DFT results

According to DFT-r2SCAN, Sc2RuGe2 in No. 127 has an imaginary part of the interband dielectric function at 3 eV of 14 and an imaginary part of the interband dielectric function at 5 eV of 9.9. At the DFT-r2SCAN level, K2TlAlO4 in I-4 shows an electron occupation of the 3p subshell per aluminum atom of 0.7, a VBM-referenced center of mass of the occupied Al 3p partial DOS of -2.20 eV, an electron occupation of the 2p subshell per oxygen atom of 5.1 and a VBM-referenced center of mass of the occupied O 2p partial DOS of -1.35 eV. At the r2SCAN+rVV10 level, C17H11BCl2F2N2O2 in No. 2 shows a hole effective mass along a direction 12° from [11−1] of 17 m_e and a hole effective mass along a direction 22° from [111] of 25 m_e. At the DFT-r2SCAN level, V5WRu2 in No. 139 shows a mean imaginary part of the interband dielectric function from 800 to 2500 nm of 51. At the DFT-r2SCAN level, Sc2PdGa9 in No. 123 shows a reflectance (λ = 450 nm) of 70 %, a reflectance (λ = 550 nm) of 70 %, a reflectance (λ = 633 nm) of 70 % and a reflectance (λ = 650 nm) of 70 %. At the DFT-r2SCAN level, Sc4GeSeS2 in No. 10 shows an electron occupation of the 4p subshell per selenium atom of 4.7, a DOS-weighted average of E − E_F over occupied Se 4p states of -4.88 eV, an electron occupation of the 3p subshell per sulfur atom of 4.8 and a DOS-weighted average of E − E_F over occupied S 3p states of -5.39 eV. At the DFT-r2SCAN level, Mg2CuGa in No. 63 shows an electron occupation of the 3d subshell per copper atom of 9.8, a DOS-weighted average of E − E_F over occupied Cu 3d states of -3.27 eV, an electron occupation of the 4s subshell per gallium atom of 1.6, a DOS-weighted average of E − E_F over occupied Ga 4s states of -6.67 eV, an electron occupation of the 4p subshell per gallium atom of 3.5 and a DOS-weighted average of E − E_F over occupied Ga 4p states of -2.85 eV. According to DFT-r2SCAN, V5Cr in No. 65 has a mean imaginary part of the interband dielectric function from 800 to 2500 nm of 32. At the DFT-r2SCAN level, M′-type neodymium tantalate shows a DOS effective mass m_d* of the conduction band of 2.5 m_e, an effective density of states in the conduction band at 300 K of 9.6e+19 cm⁻³, a gap to the next-higher conduction band of 0.18 eV, a hole effective mass of 2.1 m_e, a density-of-states mass m_d* for holes of 2.2 m_e and a valence-band effective DOS at 300 K of 8.1e+19 cm⁻³. In the lab, CuGaS2 (I-42d) shows a band gap of 2.4 eV (chalcopyrite, 300 K). According to DFT-r2SCAN, chalcopyrite copper gallium sulfide has a r2SCAN band gap without spin-orbit coupling of 1.25 eV. According to r2SCAN+rVV10, Rb3Pb2CeS6 in No. 12 has an imaginary part of the interband dielectric function at 3 eV of 1.6 and an imaginary part of the interband dielectric function at 5 eV of 8.5. At the r2SCAN shifted to the HSE06 gap level, Nd2OSeF2 in No. 176 (remark: 4f levels left out) shows an E_onset (direct absorption, α = 1/μm) of 3.87 eV, a calculated onset–gap separation (E_onset − E_gap) of 0.20 eV, an E_onset (direct absorption, α = 10/μm) of 4.40 eV, an absorption coefficient at 589 nm from direct transitions of 0.00 per μm and a photovoltaic efficiency limit of a 0.5 μm film from direct optical transitions of 0.2 %.